Simulation summary

| compound | symmetry | system | observed | theory | remark | result |
|---|---|---|---|---|---|---|
| Fe2CoSn3 | Cmmm | Ga substituting for Co, 1 in 6 | - | SevenNet-0 (machine-learned potential) | - | ΔE_sub 0.4 eV |
| VCrPt6 | P4/mmm | Ag on the Pt site (next to 8 Pt and 4 V), 1/24 substitution | - | DFT (r2SCAN) | - | N(E) within ~0.4 eV of E_F 0.893 states/eV per atom; spin polarization near E_F 52.50 %; net spin magnetisation per cell 17.56 μB; largest local magnetic moment (spin contribution) 3.359 μB |
| Ba3SnN | Pm-3m | Bi on the Sn site, 1/8 substitution | - | DFT (r2SCAN) | - | lattice parameter along the a axis 5.535 angstrom; ⟨d⟩ from the doped site to its 12 NNs 3.922 angstrom; change in cell volume per atom 0.044 % |
| NbMo(100) surface | P4/nmm | 4.5-Å-thick slab | - | HSEsol | doubtful: it includes the strain energy of another functional's geometry | surface formation energy 3.0 J m⁻² |
| In2AlN3 | P6_3mc | Ge on the Al site, 1/8 substitution | - | PBEsol+D3 | - | theoretical widest band gap in the vicinity of the Fermi level 0.291 eV; theoretical E_gap (HOMO-LUMO) 0.000 eV |
| ordered TiW0.5Mo0.5C2(11-20) surface | R3m | 6.1-Å-thick slab | - | r²SCAN+rVV10+SOC | - | E_vac − E_F 4.2 eV |
| Ga7P3As4 | R3m | neutral As vacancy (site 2 of 4), 42-atom supercell | - | HSE12s | doubtful | net spin magnetisation per cell 0.500 μB; largest local magnetic moment (spin contribution) 0.053 μB |
| SnGe9Si2 | Cm | neutral Sn-on-Si antisite defect (site 2 of 2), 36-atom cell, chemical potentials of the pure elements | - | DFT (PBEsol) | - | defect formation energy 0.2 eV |
| BaLa2PdO5 | P4/mbm | In on the Pd site, 1/4 substitution | - | hybrid DFT (HSE06) | - | theoretical widest band gap in the vicinity of the Fermi level 1.813 eV; theoretical E_gap (HOMO-LUMO) 1.813 eV; net spin magnetisation per cell 1 μB; largest local magnetic moment (spin contribution) 0.710 μB |
| Y6CoNiTe2 | Pm | - | - | hybrid DFT (HSE06) | - | formation energy from the elements -0.7 eV/atom |
| Sr2YS3 | P-3m1 | - | - | DFT (LDA) | - | N(E) within ~0.4 eV of E_F 0.264 states/eV per atom |
| WTi2O6(10-10) surface | P-31m | 17.2-Å-thick slab | - | HSEsol | - | total magnetic moment per atom 0.2 μB/atom |
| RhCo3Ni2(11-20) surface | P3m1 | 3.8-Å-thick slab | - | DFT (r2SCAN) | - | total magnetic moment per atom 1.5 μB/atom |
| Mg4LaY | F-43m | Ca substituting for Y, 1 in 8 | - | r²SCAN+SOC | - | ΔE_sub -0.1 eV |
| CsPbBr3 (cesium lead bromide) | Cmcm | S on the Br site (4-fold site), 1/18 substitution | - | r²SCAN+rVV10 | doubtful | ΔE_sub 2.5 eV |
| TaRu2Rh | P4/mmm | - | - | hybrid DFT (HSE06) | - | N(E) within ~0.4 eV of E_F 0.744 states/eV per atom |
| Hf2Co6B | Fm-3m | - | - | PBEsol+DMFT | - | max. long-lived d moment (PM state) 0.256 μB; largest instantaneous d-shell magnetic moment 1.425 μB; quasiparticle mass enhancement 1/Z 1.559 |
| RuWO5 | Amm2 | neutral Ru vacancy, 28-atom supercell | - | DFT (PBEsol) | - | N(E) within ~0.4 eV of E_F 0.269 states/eV per atom |
| BaPbTa15O32 | R3 | - | - | DFT (r2SCAN) | doubtful: the cell and its end members may not have kept one structure | Ba2Ta15O32–Pb2Ta15O32 mixing energy (R-3 endmembers as reference) 1.194 meV/atom |
| Pb7Se2Te5 | P-1 | - | - | DFT (r2SCAN) | - | lattice parameter along the a axis 4.546 angstrom; b-axis lattice constant 7.879 angstrom; unit-cell edge length c 13.65 angstrom |
| AgHg2GaSe2S2 | Fmm2 | - | - | DFT (r2SCAN) | - | bulk modulus B_0 57 GPa |
| NbWMo2Te8 | Pm | Sb on the Te site (site 7 of 8), 1/32 substitution | - | r²SCAN+D3(BJ)-ATM | doubtful: it includes the strain energy of another functional's geometry | ΔE_sub 0.7 eV |
| Mg3RhAg2 | - | (101) film, about 9 Å thick (on the ordered crystal's own axes), with Zn for the outermost Ag | - | DFT (PBEsol) | doubtful | N(E) within ~0.2 eV of E_F 0.412 states/eV per atom |
| chalcopyrite silver indium sulfide | - | Y on the Ag site, 1/8 substitution | undoped AgInS2 (chalcopyrite, I-42d): band gap = 1.9 eV | hybrid DFT (HSE06) | - | theoretical widest band gap in the vicinity of the Fermi level 1.267 eV; theoretical E_gap (HOMO-LUMO) 0.000 eV |
| TaIr2RuSi2 | I4mm | - | - | HISS | doubtful: the average over energy may be far from the value at the Fermi level itself, and can even change the other way | N(E) within ~0.4 eV of E_F 0.148 states/eV per atom |
| Ta6Ru5Rh(100) surface | C2/m | 12.5-Å-thick slab | - | DFT (r2SCAN) | - | surface formation energy 3.0 J m⁻² |
| Sr2Fe2OSe2F2 | I4/mmm | (100) surface, 8.0 Å film | - | DFT (r2SCAN) | - | surface formation energy 0.8 J m⁻² |
| ordered HfSSe0.5Te0.5 | Pm | 2D form, layer count 1 | - | HSEsol | doubtful | electron affinity χ 5.0 eV |
| Pd4CrCu11 | Pmmm | pair arrangement: intermediate | - | SevenNet-l3i5 (machine-learned potential) | - | defect–defect interaction energy (negative if attractive) 0.066 eV |
| TlMnVCl6(11-20) surface | P312 | 9.5-Å-thick slab | - | DFT (PBEsol) | - | total magnetic moment per atom 0.8 μB/atom |
| Pd3Sb2(010) surface | Ibam | 21.7-Å-thick slab | - | r²SCAN+rVV10 | - | E_vac − E_F 4.6 eV |
| Sr3Au2Sn2(001) surface | C2/m | 7.6-Å-thick slab | - | DFT (PBEsol) | - | E_vac − E_F 3.3 eV |